Simulation summary

Task: estimate the DFT-r2SCAN result for K2MgZrS4 (P2/m).
Answer: hole conductivity effective mass (directional harmonic mean) 0.712 m_0, VRH shear modulus G 31.30 GPa, polycrystalline Young's modulus (Hill) 78.00 GPa, ν (Hill average) 0.246, longitudinal sound velocity v_l (polycrystalline) 5.665 km s⁻¹ and aggregate shear-wave velocity V_S 3.288 km s⁻¹

Task: estimate the DFT-HSE06 result for the (0 1 0) face of orthorhombic VPd11 (No. 65) (slab thickness = 11.6 Å).
Answer: electron work function 4.9 eV

Q: What does r2SCAN+D3(BJ)-ATM give for a substitutional cadmium impurity at the copper site in chalcopyrite copper indium ditelluride (1 of 8 replaced)?
A: The substitutional energy is 0.3 eV.

Task: estimate the vdW-DF-cx result for a substitutional zirconium impurity at the titanium site in tetragonal TiWNiCu (No. 99) (Zr doping level: 25%) (remark: doubtful).
Answer: total magnetic moment per cell 0.001 Bohr magnetons and maximum local spin moment 0.000 Bohr magnetons

Q: What does DFT-r2SCAN give for Ga substituting for Si in Sc2AlSi2 (C2/m) (1 in 12)?
A: The density of states N(E) averaged over approximately E_F ± 0.4 eV is 0.459 states/eV per atom.

Task: estimate the DFT-HSE06 result for neutral antisite chromium on the vanadium sublattice in tetragonal VCr3 (No. 123) (32-atom simulation cell, Cr-rich chemical potentials) (remark: doubtful: it includes the strain energy of another functional's geometry).
Answer: defect formation energy 4.1 eV

Q: What does DFT-PBEsol give for a neutral vacant gallium site (site 6 of 7) in triclinic Ga7N2P3As2 (No. 1) (supercell size: 28 atoms) (remark: doubtful)?
A: The total magnetic moment per cell is 0.396 Bohr magnetons and the maximum local spin moment is 0.138 Bohr magnetons.

Task: estimate the PET-OMat-S (machine-learned potential) result for the (1 1 1) face of L12 MgPt3 (slab thickness = 11.3 Å).
Answer: surface energy σ 1.4 J m-2

Q: What does LAK give for trigonal TaNbMoP3 (No. 156)?
A: The density of states N(E) averaged over approximately E_F ± 0.4 eV is 0.340 states/eV per atom.

Q: What does DFT-r2SCAN give for the (0 0 1) face of triclinic Ca2MoN3 (No. 2) (slab thickness = 11.8 Å)?
A: The ionization energy is 4.4 eV.

Q: What does r2SCAN+rVV10 give for PdGeSe3 (C2/m)?
A: The cell length a is 14.75 angstrom, the b lattice parameter is 3.635 angstrom and the lattice constant c is 9.471 angstrom.

When ZnO (zincite, P63mc) is measured, the formation enthalpy is -83.7 kcal/mol (298 K).
Task: estimate the DFT-HSE06 result for orthorhombic ZnO (zinc(II) oxide) (No. 61).
Answer: heat of formation -1.5 eV/atom

Q: What does rVV10 give for rhombohedral Ta3CSe3 (No. 148)?
A: The heat of formation is -0.6 eV/atom.

Task: estimate the DFT-r2SCAN result for the (11-20) face of trigonal HfZrCSb (No. 164) (slab thickness = 8.5 Å).
Answer: surface energy σ 1.7 J m-2

Q: What does DFT-r2SCAN give for the (100) surface of Sc5CO5 (C2/m) (9.4 Å film)?
A: The density of states N(E) averaged over approximately E_F ± 0.2 eV is 0.436 states/eV per atom.

Task: estimate the TPSS result for rhombohedral Pt4Bi3SbAs4 (No. 146) (remark: doubtful: it includes the strain energy of another functional's geometry).
Answer: PtSbAs–PtBiAs mixing energy (P213 endmembers as reference) 5.298 meV/atom